- the gas-phase dissociative electron attachment e⁻ + CFClBrI → CFBrI⁻ + Cl: PBE0-D3(BJ)//ωB97X-D3(BJ) (remark: not checked against measurements) thermochemical threshold at 0 K 0.78 eV
- loss of H⁻ from HN3 on gas-phase electron attachment to leave neutral NNN, parent molecule: hydrazoic acid: B2GP-PLYP-D3(BJ)//ωB97X-D3(BJ) (remark: not checked against measurements) thermochemical threshold at 0 K 3.32 eV
- gas-phase ion-pair formation e⁻ + WO2H(OiPr) → WO2(OiPr)⁺ + H⁻ + e⁻: ωB97M-V//ωB97X-D3(BJ) (remark: not checked against measurements) thermochemical threshold at 0 K 11.33 eV
- gas-phase ion-pair formation e⁻ + AlH(OtBu) → Al(OtBu)⁺ + H⁻ + e⁻: CCSD(T)//ωB97X-D3(BJ) (remark: not checked against measurements) thermochemical threshold at 0 K 9.21 eV
- the gas-phase ion-pair formation e⁻ + ZrO(OH) → ZrO⁺ + OH⁻ + e⁻: PBE0-D3(BJ)//ωB97X-D3(BJ) (remark: not checked against measurements) thermochemical threshold at 0 K 10.25 eV
- loss of I⁻ from CClBrI2 on gas-phase electron attachment to leave neutral CClBrI: PBE0-D3(BJ)//ωB97X-D3(BJ) (remark: not checked against measurements) thermochemical threshold at 0 K -1.44 eV
- the gas-phase ion-pair formation e⁻ + GaClBr → GaCl⁺ + Br⁻ + e⁻: PBE0-D3(BJ)//ωB97X-D3(BJ) (remark: not checked against measurements) thermochemical threshold at 0 K 8.16 eV
- dissociative ionization of gaseous Ta(CF3)F4 by electron impact to give TaF4 + CF3⁺ + 2 e⁻: r²SCAN-D4//ωB97X-D3(BJ) (remark: not checked against measurements) thermochemical threshold at 0 K 11.79 eV